Computed values

Within DFT (r2SCAN), Ni2PdPt2Fe5 [Pmmm] is found to have a net magnetization of 1.74 Bohr magnetons per atom.

The (100) facet of AlNi7 [I4/mmm] (7.0 Å film) was studied in DFT (PBEsol), where its net magnetization equals 0.39 Bohr magnetons per atom.